First-principles data

Q: What does DFT (PBEsol) give for the band of the Si-O stretch of OH bonded to Si (mixed with the motion of the slab's own bonds; 2 modes per cell) at the reacting site before the step O-HfCl3* + iPrOH → O-HfCl2(OiPr)* + HCl (earlier: HfCl4 binds at O-H and loses Cl as HCl) on α-cristobalite SiO₂(101) surface with 4.9 single silanol groups per nm² (1.6 nm² cell)?
A: The avg. bond length (stretching bonds) is 1.623 Å.